| Crystal | System | Method | Remark | Upper-bound log10 k(p→∞) at 200 °C, with k in s⁻¹ | Upper-bound log10 k(p→∞) at 300 °C, with k in s⁻¹ | Upper-bound log10 k(p→∞) at 400 °C, with k in s⁻¹ |
|---|---|---|---|---|---|---|
| the gas-phase reaction IrCp(vtms)(CO) → IrCp(vtms) + CO | vtms: vinyltrimethylsilane | a collision-limit estimate on PBE0-D3(BJ) | not checked against measurements | -7.8 | -3.3 | -0.2 |
| gas-phase reaction IrBr3 → IrBr2 + Br | - | a collision-limit estimate on ωB97M-V//PBE0-D3(BJ) | not checked against measurements; a ground state's spin is unsure; spin-orbit coupling is treated only roughly | -4.3 | -0.9 | 1.4 |
| gas-phase reaction V(SMe)4 → V(SMe)3 + SMe | - | a collision-limit estimate on ωB97M(2)//PBE0-D3(BJ) | not checked against measurements | -12.7 | -7.1 | -3.1 |
| gas-phase reaction Si(CH2Ph)(OMe)3 → Si(OMe)3 + CH2Ph | - | a collision-limit estimate on CCSD(T)//PBE0-D3(BJ) | not checked against measurements | -19.3 | -12.4 | -7.5 |
| gas-phase reaction [Y(SiMe3)3]2 → 2 Y(SiMe3)3 | - | a collision-limit estimate on PBE0-D3(BJ) | not checked against measurements | -18.7 | -11.6 | -6.6 |
| the gas-phase reaction SbH2(tBu) → SbH2 + tBu | - | a collision-limit estimate on ωB97M-V//PBE0-D3(BJ) | not checked against measurements | -3.1 | 0.7 | 3.4 |
| gas-phase reaction Zr(SiMe3)4 → Zr(SiMe3)3 + SiMe3 | - | a collision-limit estimate on ωB97M(2)//PBE0-D3(BJ) | not checked against measurements | -6.7 | -2.0 | 1.3 |
| gas-phase reaction LaCp2(NiPr2) → LaCp2 + NiPr2 | - | a collision-limit estimate on ωB97M-V//PBE0-D3(BJ) | not checked against measurements | -20.2 | -13.2 | -8.3 |
| gas-phase reaction SiH3 → SiH2 + H | - | a collision-limit estimate on ωB97M-V//PBE0-D3(BJ) | not checked against measurements | -14.8 | -9.4 | -5.6 |
| the gas-phase reaction TiCpH3 → TiCpH2 + H | - | a collision-limit estimate on PBE0-D3(BJ) | not checked against measurements | -6.8 | -2.5 | 0.6 |
| gas-phase reaction MoF5(NHtBu) → MoF5 + NHtBu | - | a collision-limit estimate on ωB97M(2)//PBE0-D3(BJ) | not checked against measurements | -4.1 | 0.2 | 3.3 |
| the gas-phase reaction SeMe → Se + Me | - | a collision-limit estimate on PBE0-D3(BJ) | not checked against measurements | -13.4 | -8.2 | -4.6 |
| the gas-phase reaction WF(OH)5 → WF(OH)4 + OH | - | a collision-limit estimate on PBE0-D3(BJ) | not checked against measurements | -18.5 | -12.2 | -7.8 |
| the gas-phase reaction InI3 → InI2 + I | - | a collision-limit estimate on PBE0-D3(BJ) | not checked against measurements | -9.5 | -4.8 | -1.5 |
| gas-phase reaction Ir(thd)(CO)2 → Ir(CO)2 + thd | thd: 2,2,6,6-tetramethyl-3,5-heptanedionato | a collision-limit estimate on PBE0-D3(BJ) | not checked against measurements; spin-orbit coupling is treated only roughly | -27.6 | -19.1 | -13.1 |
| the gas-phase reaction TiF2(OH)2 → TiF(OH)2 + F | - | a collision-limit estimate on r²SCAN-D4//PBE0-D3(BJ) | not checked against measurements | -47.6 | -36.4 | -28.5 |